First-principles data

Fe(H₂PO₄)₂·2H₂O [P2₁/c, monoclinic] / r2SCAN+U+rVV10 / gap slope with pressure: -24.9 meV/GPa / calculated gap slope with log volume: 1.11 eV / calculated least direct gap slope with log volume: 1.12 eV / log moment slope with log volume: 0.00 / hydrostatic bulk modulus: 44.8 GPa
Co2VO3(PO4) [Cm] / r2SCAN+U / gap slope with pressure: -27.7 meV/GPa / calculated gap slope with log volume: 3.47 eV / calculated least direct gap slope with log volume: 3.14 eV / log moment slope with log volume: -0.01 / hydrostatic bulk modulus: 125 GPa
Ba2YAg5Se6 [C2/m] / r2SCAN+rVV10 / gap slope with pressure: -33.3 meV/GPa / calculated gap slope with log volume: 1.73 eV / calculated least direct gap slope with log volume: -1.30 eV / hydrostatic bulk modulus: 52.0 GPa
Ba₃Sn₂ [P4₃2₁2, tetragonal] / DFT-r2SCAN / gap slope with pressure: 25.3 meV/GPa / calculated gap slope with log volume: -0.70 eV / calculated least direct gap slope with log volume: -0.73 eV / hydrostatic bulk modulus: 27.8 GPa